Crystal; Symmetry; Case; Functional; Calculated band gap [eV]; experimental value
TaNb9; P4/mmm, no. 123; +2% biaxial (001) strain at constant perpendicular cell length; r2SCAN; 0.00; -
Sc4CoRu3C8; I-42m, no. 121; -; HSE06; 0.00; -
TiSnTaS6; P3m1, no. 156; in the unit cell of TiSnTaSe6; r2SCAN+D3(BJ); 0.00; -
NiAs-type BaO; -; -; r2SCANh; 3.65; BaO (cubic, Fm-3m): band gap = 3.8 eV (300 K)
Y3Ru2Zn4; C2/m, no. 12; (001) biaxial strain, ε = +2%; r2SCAN; 0.00; -
Sr2NiH4; I4/mmm, no. 139; -; PBEsol0; 1.32; -
Br3F; Cmc21; at 6 GPa; HSE06+D3; 2.31; -
TiMnSe4; C2/m, no. 12; -; HSE06; 0.00; -